DFT results

crystal & symmetry & theory & result \\
\hline
Mn$_2$NbHf & I4/mmm & r²SCAN & unscreened free-carrier plasma energy ħω_p 3.29 eV; lowest principal unscreened plasma frequency 2.27 eV; position of the lowest plasmon resonance 18.28 eV; fraction of incident sunlight absorbed by an opaque specimen 40 %; daylight transmission at 10 nm thickness 11 %; hyperbolic bandwidth 0.00 eV \\
CaZnGe & P63/mmc & r²SCAN & absorptive part of the interband relative permittivity at 3 eV 9.2; absorptive part of the interband relative permittivity at 5 eV 7.4 \\
SrCo$_3$O$_{13}$P$_3$ & P2$_1$/m & r2SCAN+U & m$_e$* at 2° from a 20 m_0 \\
U$_2$SrRb$_2$O$_7$ & I4/mmm & r2SCAN+U shifted to the HSE06 gap & long-wavelength refractive index 1.90; ion-clamped dielectric constant 3.59; refractive index at 589 nm 1.93; optical anisotropy Δn in the long-wavelength limit 0.068; Δn at 589 nm 0.070; Abbe number V$_d$ 33 \\